DFT results

crystal, symmetry, system, method, remark, substitution energy [eV]
K2CaCdSb2, P-4m2, "Zn substituting for Cd, 1 in 4", HSE06, -, 0.38
Sr3GaSb3, P21/c, "Cd at the Ga position (Cd_Ga) (site 1 of 2), 1 out of 8", r²SCAN+D3(BJ)-ATM, doubtful, 0.35
KICl2, P63/mmc, "Rb on the K site, 1 in 8", HSE06, doubtful: it includes the strain energy of another functional's geometry, -0.03
MgTi5Ni6, C2/m, "Nb at the Ti position (Nb_Ti) (site 2 of 3), 1 out of 10", mBEEF, doubtful: it includes the strain energy of another functional's geometry, 0.70
BiSb3Te3, C2/m, "Se substituting for Te (next to 3 Sb), 1 in 18", r²SCAN+D3(BJ), -, -0.13
Rb2NaCrCl6, Fm-3m, "Zn at the Cr position (Zn_Cr), 1 out of 4", r²SCAN, doubtful: it includes the strain energy of another functional's geometry, 2.91
LiNbO2, P63/mmc, "W substituting for Nb, 1 in 8", MS0, doubtful: it includes the strain energy of another functional's geometry, 3.90
Hf3GeCN, P-3m1, "As at the Ge position (As_Ge), 1 out of 6", HSE06, doubtful: it includes the strain energy of another functional's geometry, -0.21
Sr2ZnS3, Pnma, "Bi at the Zn position (Bi_Zn), 1 out of 8", LDA, doubtful: it includes the strain energy of another functional's geometry, 3.76
K2HfTaO6, Fm-3m, "Y at the K position (Y_K), 1 out of 8", AM05, doubtful: it includes the strain energy of another functional's geometry, -7.09
Ba2Al3, P-1, "Zn substituting for Al (site 1 of 2), 1 in 18", r²SCAN, -, 0.08
CaZn2GaAl, I-4m2, "Mg at the Zn position (Mg_Zn), 1 out of 10", PBEsol, -, 0.82
La3BiO, R-3m, "F at the O position (F_O), 1 out of 7", r²SCAN, -, 0.91
ZrAu2Al, Fm-3m, "Hf at the Zr position (Hf_Zr), 1 out of 8", PET-OMAD-S (machine-learned potential), -, 0.15
C15 TiCr2, -, "Ca at the Ti position (Ca_Ti), 1 out of 8", SevenNet-l3i5 (machine-learned potential), -, 2.63
MgYGe, I4/mmm, "Sb at the Ge position (Sb_Ge), 1 out of 10", TM, doubtful: it includes the strain energy of another functional's geometry, -0.37
MgSeO4, Pnma, "Zn substituting for Mg, 1 in 8", PBEsol, -, 3.13
ScV2B6, P6/mmm, "Nb at the vanadium position (Nb_V), 1 out of 12", r²SCAN, -, -0.15
NbMo3S2Se6, P-6m2, "Te at the Se position (Te_Se) (site 3 of 3), 1 out of 18", HSE06+D3(BJ), -, 0.73
omega-titanium, -, "Ag substitutional (Ag_Ti) (14-fold site), 1 out of 36", MACE-MPA-0 (machine-learned potential), -, 0.59
AuCu3, P63/mmc, "Ag at the Cu position (Ag_Cu), 1 out of 18", PBEsol, -, 0.34
CsRbCdHgSb2, P3m1, "In at the Hg position (In_Hg), 1 out of 4", r²SCAN+D3(BJ)-ATM, doubtful: it includes the strain energy of another functional's geometry, 0.44
CuIn2PSe2, I-4m2, "Cd at the Cu position (Cd_Cu), 1 out of 5", PET-OMAD-S+D3(BJ) (machine-learned potential), -, -0.32
TaMo4Se10, P1, "vanadium at the Mo position (site 3 of 4), 1 out of 8", r²SCAN+D3(BJ), doubtful: it includes the strain energy of another functional's geometry, -0.19